Computed values

alpha-silicon nitride in P31c, oxygen substitutional on nitrogen, Wyckoff 6c, CN = 3 (Si), d<sub>avg</sub> = 1.73 Å | DD-RSH-CAM (remark: this charge state isn't settled) | O–Si nearest-neighbour bond length for charge -4: 1.79 angstrom | O dopant offset from the lattice site at q = -4: 1.62 angstrom